First-principles data

pseudowollastonite-type SrGeO3 (C2/c, no. 15) was studied in r²SCAN, where its average Bader charge of Sr equals 1.67 e, its average Bader charge of Ge equals 2.42 e and its average Bader charge of O equals -1.36 e. Within r²SCAN, BaAg2Sn2 (I4/mmm) is found to have an average Bader charge of Ba of 1.30 e, an average Bader charge of Ag of -0.55 e and an average Bader charge of Sn of -0.10 e. Within r²SCAN+rVV10, C8H7KO2Se (P2_1/c, no. 14) is found to have an average Bader charge of K of 0.86 e, an average Bader charge of H of 0.06 e, an average Bader charge of C of 0.19 e, an average Bader charge of O of -1.21 e and an average Bader charge of Se of -0.37 e. Co3NiAs4 (Pm, no. 6) was studied in r²SCAN, where its average Bader charge of Co equals 0.21 e, its average Bader charge of Ni equals 0.15 e and its average Bader charge of As equals -0.20 e. Within r²SCAN+rVV10, Hg3AsSe4I (P6_3mc, no. 186) is found to have an average Bader charge of Hg of 0.42 e, an average Bader charge of As of 0.54 e, an average Bader charge of Se of -0.34 e and an average Bader charge of I of -0.43 e. Hf6CoIr5 (P2/m) was studied in r²SCAN, where its average Bader charge of Hf equals 1.69 e, its average Bader charge of Co equals -0.69 e and its average Bader charge of Ir equals -1.90 e. Rb2CmCl5 (Pnma, no. 62) was studied in r²SCAN+rVV10, where its average Bader charge of Rb equals 0.86 e, its average QTAIM charge on Cm equals 2.07 e and its average Bader charge of Cl equals -0.76 e. Within r²SCAN, RbSn2(AsO4)3 (R-3c) is found to have an average Bader charge of Rb of 0.90 e, an average Bader charge of Sn of 2.75 e, an average Bader charge of As of 2.92 e and an average Bader charge of O of -1.26 e. BaAg3In3 (Pmmn, no. 59) was studied in r²SCAN, where its average Bader charge of Ba equals 1.26 e, its average Bader charge of Ag equals -0.51 e and its average Bader charge of In equals 0.09 e. Within r²SCAN+rVV10, K2GeSe3 (P-1) is found to have an average Bader charge of K of 0.82 e, an average Bader charge of Ge of 1.03 e and an average Bader charge of Se of -0.89 e. Pd7S4 (P2_12_12, no. 18) was studied in r²SCAN, where its average Bader charge of Pd equals 0.23 e and its average Bader charge of S equals -0.40 e. Within r²SCAN, La4AuGa (P21/m) is found to have an average Bader charge of La of 0.85 e, an average Bader charge of Au of -1.73 e and an average Bader charge of Ga of -1.68 e. C17H17N3Zn (C2/c, no. 15) was studied in r²SCAN+rVV10, where its average Bader charge of N equals -1.31 e, its average Bader charge of H equals 0.03 e, its average Bader charge of Zn equals 1.00 e and its average Bader charge of C equals 0.14 e. C2H3ClCu2N4S (C2/c) was studied in r²SCAN+rVV10, where its average Bader charge of Cu equals 0.71 e, its average Bader charge of C equals 0.37 e, its average Bader charge of N equals -0.48 e, its average Bader charge of H equals 0.09 e, its average Bader charge of S equals 0.16 e and its average Bader charge of Cl equals -0.67 e. BaInBi4 (F-43m, no. 216) was studied in r²SCAN+rVV10, where its average Bader charge of Ba equals 1.27 e, its average Bader charge of In equals 0.18 e and its average Bader charge of Bi equals -0.36 e. SrAlP (Pnma, no. 62) was studied in r²SCAN, where its average Bader charge of Sr equals 1.41 e, its average Bader charge of Al equals 0.72 e and its average Bader charge of P equals -2.13 e. Within r²SCAN, La8Rh3Ir (Cm, no. 8) is found to have an average Bader charge of La of 0.88 e, an average Bader charge of Rh of -1.70 e and an average Bader charge of Ir of -1.97 e. Within r²SCAN, Hf4InSnB2 (P-6m2, no. 187) is found to have an average Bader charge of Hf of 1.58 e, an average Bader charge of In of -0.90 e, an average Bader charge of Sn of -0.95 e and an average Bader charge of B of -2.22 e. Fe3Ir2Pd (P4/mmm, no. 123) was studied in r²SCAN, where its average Bader charge of Fe equals 0.74 e, its average Bader charge of Ir equals -0.82 e and its average Bader charge of Pd equals -0.59 e. Within r²SCAN, Sc2CoAl4Si2 (I4/mmm) is found to have an average Bader charge of Sc of 1.48 e, an average Bader charge of Co of -4.72 e, an average Bader charge of Al of 1.63 e and an average Bader charge of Si of -2.38 e. Y2PdCu3 (Pmm2, no. 25) was studied in r²SCAN, where its average Bader charge of Y equals 1.72 e, its average Bader charge of Pd equals -1.26 e and its average Bader charge of Cu equals -0.73 e. Sr3YAg4 (P4/mmm) was studied in r²SCAN, where its average Bader charge of Sr equals 1.28 e, its average Bader charge of Y equals 1.60 e and its average Bader charge of Ag equals -1.36 e. Ca3Al3SbSi2O14 (P321, no. 150) was studied in r²SCAN, where its average Bader charge of Ca equals 1.67 e, its average Bader charge of Al equals 2.57 e, its average Bader charge of Sb equals 3.11 e, its average Bader charge of Si equals 3.31 e and its average Bader charge of O equals -1.60 e. LaOBr (P4/nmm) was studied in r²SCAN, where its average Bader charge of La equals 2.10 e, its average Bader charge of O equals -1.35 e and its average Bader charge of Br equals -0.76 e.